When a Ga atom (bonded to 4 O; 3.65 Å from the defect) at an O vacancy (charge 0; the missing O was bonded to 2 In, 1 Ga and 1 Zn; nearest metals Ga at 2.0 Å, Zn at 2.5 Å, In at 2.6 Å, In at 2.9 Å and Zn at 3.3 Å) in amorphous InGaZnO4 of low density (4.75 g/cm³) is calculated with LAK on r²SCAN geometries (remark: such values missed their lab check; a learned potential made the glass; the sign means little, as η is near 1), the quadrupole coupling C_Q of ⁷¹Ga is 19.7 MHz.